crystal & space group & system & method & remark & surface formation energy [J/m2] & expt. \\
\hline
AuCdSn₂(10-10) slab & P-3m1 & film thickness 3.9 Å & GGA-PBEsol & - & 0.5 & - \\
TiHfCN(110) slab & P4/mmm & film thickness 9.0 Å & DFT-LDA & doubtful: it includes the strain energy of another functional's geometry & 1.8 & - \\
Li2HfO3 & C2/c & (010) surface, 4.5 Å film & GGA-PBEsol & - & 2.9 & - \\
half-Heusler lithium zinc phosphide(110) slab & - & film thickness 18.3 Å & PBE+D3(BJ) & doubtful: it includes the strain energy of another functional's geometry & 0.9 & - \\
ZrLi(100) slab & P4/nmm & film thickness 4.5 Å & DFT-LDA & doubtful: it includes the strain energy of another functional's geometry & 1.4 & - \\
Mg4ZnO5 & C2/m & (100) surface, 8.6 Å film & r²SCAN & - & 3.3 & - \\
delta′-dititanium nitride(001) slab & - & film thickness 6.7 Å & PET-OMAD-S (machine-learned potential) & - & 1.9 & - \\
9R-zinc sulphide(11-20) slab & R3m & film thickness 7.6 Å & GGA-PBEsol & - & 0.5 & - \\
ZrO2 & Pca21 & (100) surface, 7.9 Å film & vdW-DF-cx & doubtful: it includes the strain energy of another functional's geometry & 1.6 & ZrO2 (amorphous): mean surface energy = 0.7 J/m² (surface enthalpy, derived from calorimetric data) \\
CoFe(11-20) slab & P-6m2 & film thickness 3.6 Å & PET-OMat-S (machine-learned potential) & - & 2.4 & - \\
CaAl₂Si₂(11-20) slab & P-3m1 & film thickness 4.2 Å & PBEsol+D3 & - & 1.1 & - \\
ScNbSi2 & Pmn21 & (010) surface, 13.9 Å film & DFT-LDA & doubtful: it includes the strain energy of another functional's geometry & 2.0 & - \\
gallium(III) arsenide (GaAs) & - & (110) facet, film thickness 14.2 Å & MACE-MPA-0+D3(BJ) (machine-learned potential) & - & 0.8 & surface energy = 0.76 J/m² ((110) face, fracture surface energy) \\
Pd₄Se(001) slab & P-42₁c & film thickness 8.5 Å & PET-OMAD-S (machine-learned potential) & - & 1.3 & - \\
MnP-type platinum silicide(010) slab & - & film thickness 9.0 Å & GGA-PBEsol & doubtful: it includes the strain energy of another functional's geometry & 1.7 & - \\
Pd₅Ni(10-10) slab & P-3m1 & film thickness 9.6 Å & r²SCAN & doubtful: it includes the strain energy of another functional's geometry & 1.8 & - \\
rock-salt ScN & Fm-3m & (001) surface, 8.9 Å film & DFT-LDA & doubtful: it includes the strain energy of another functional's geometry & 1.5 & - \\
ZrGeSi(010) slab & Fdd2 & film thickness 11.4 Å & optB88-vdW & doubtful: it includes the strain energy of another functional's geometry & 1.7 & - \\
TaAsP(010) slab & C2/m & film thickness 8.3 Å & r²SCAN & - & 1.9 & - \\
PbSnO₂(110) slab & Imma & film thickness 7.9 Å & PET-MAD-S 1.6 (machine-learned potential) & - & 0.5 & - \\
Al₃NPSb(010) slab & Cm & film thickness 3.6 Å & GGA-PBEsol & - & 0.5 & - \\
Al₅P₃N₂(11-20) slab & R3m & film thickness 3.6 Å & r²SCAN & doubtful: it includes the strain energy of another functional's geometry & 0.4 & - \\
Bi₂Sb₂S₃Te₃(010) slab & Cm & film thickness 4.1 Å & r²SCAN & doubtful: it includes the strain energy of another functional's geometry & 0.1 & - \\
SrCaSTe(11-20) slab & R3m & film thickness 4.4 Å & GGA-PBE & - & 0.5 & - \\